Computed values

thallium fluoride-I, ultrathin sheet, 2L | DFT (LDA) | IP 5.93 eV
NaLuO2(001) (I41/amd), 5.0 Å slab | vdW-DF-C09 | IP 4.45 eV
Bi3SbTe6 (Cm), ultrathin sheet, 2L | r2SCAN+D4 (remark: doubtful) | IP 5.03 eV
GeSi2N4(010) (P21/m), 5.9 Å slab | DFT (LDA) | IP 6.58 eV
Hf3TiSe8, neutral Ti-on-Hf antisite (Ti_{Hf}) in a sheet, simulation box of 36 atoms | DFT-HSE06 | IP 5.93 eV
PbS (lead sulfide), ultrathin sheet | DFT-PBEsol | IP 4.42 eV
Si2AsP, ultrathin sheet | SCAN (remark: doubtful) | IP 5.92 eV
Bi2SSeTe (R3m), ultrathin sheet, 3L | r2SCAN+rVV10 (remark: doubtful) | IP 6.01 eV
β-TaNO(001) (P21/c), 7.7 Å slab | HSE06@PBE | IP 7.60 eV
AlN (F-43m), (110) surface, 7.7 Å film | DFT-PBE | IP 5.47 eV [measured: AlN (P63mc): ionisation energy 9.5 eV (air-exposed epitaxial film, unchanged after sputter and anneal, synchrotron ARUPS)]
TiO2 (titanium dioxide) (P3121), (10-11)-oriented surface, 3.9 Å slab | LDA+U | IP 8.15 eV [measured: TiO2 (anatase, I41/amd): ionisation energy 7.3 eV (valence band maximum relative to vacuum)]
NaLaO2 (sodium lanthanum oxide) (I41/amd), (110)-oriented surface, 6.8 Å slab | PBE+D3 | IP 3.60 eV
Sn3S4Se2 (C2/m), ultrathin sheet, 1 monolayer | HSE06@PBE | IP 6.63 eV
Mg5ZnO6(100) (C2/m), 4.5 Å slab | PW91 | IP 3.61 eV
zinc-blende SiGe (F-43m), (110) surface, 9.9 Å film, hydrogen-capped | DFT-r2SCAN | IP 4.67 eV
SnGeO4(010) (Cmmm), 6.6 Å slab | DFT-PBE | IP 7.67 eV
rutile GeO2 (P42/mnm), (100) surface, 11.1 Å film | DFT (LDA) | IP 8.58 eV
Hg3S2Se (Cm), (010) surface, 6.3 Å film | DFT-PBEsol | IP 5.44 eV
InGaS3(10-10) (R32), 3.7 Å slab | PBE+D4 | IP 6.32 eV
InScZnO4(11-20) (R3m), 3.4 Å slab | DFT-PBEsol | IP 6.03 eV
KNa2SbS4(001) (I-42m), 7.8 Å slab | DFT-PBE | IP 5.98 eV
InSbSeSTe, ultrathin sheet | DFT-r2SCAN (remark: doubtful) | IP 5.98 eV
Bi2OS2, ultrathin sheet | PBE0@PBE | IP 5.71 eV
Bi5SbSeTe8 (Cm), ultrathin sheet, 2L | rev-vdW-DF2 | IP 4.96 eV
Bi2In2As3Br3, ultrathin sheet | rVV10 (remark: doubtful) | IP 5.65 eV
monoclinic zirconia(010) (P21/c), 10.5 Å slab | revPBE | IP 3.58 eV
GaAlN2(11-20) (P3m1), 7.9 Å slab | r2SCAN+D3(BJ) | IP 5.93 eV
2H-WSSe, ultrathin sheet, 2L | PBE+D3(BJ) (remark: doubtful) | IP 4.32 eV
tetragonal barium metaplumbate(100), 12.0 Å slab | DFT-PBEsol | IP 6.03 eV
InGaO3(0001) (R-3), 9.5 Å slab | DFT-PBE | IP 6.28 eV
As2O3 (arsenic trioxide) (Fdd2), ultrathin sheet, 3L | r2SCAN+D3(BJ) | IP 6.21 eV
cotunnite-type calcium hydride(010), 8.9 Å slab | DFT-PBE | IP 4.46 eV